DFT results

Vanadium substituting for Mg in antifluorite magnesium germanide (Fm-3m) (1 in 32) was studied in DFT (PBEsol) (remark: doubtful: the moment doesn't fit the electron count, so bands are partly filled on this k-mesh), where its total spin moment m_s of the cell equals 2.251 μB and its largest on-site spin moment equals 1.969 μB.

monoclinic Ge5Se5S (Cm) was studied in hybrid DFT (HSE06) (remark: doubtful: it includes the strain energy of another functional's geometry), where its mixing enthalpy with respect to C2/m Ge5Se6 and C2/m Ge5S6 equals -1.890 meV per atom.